Computed values

LAK gives Sc2C (P-3m1) (pressure: 16 GPa) a calculated VBM–CBM gap of 0.00 eV.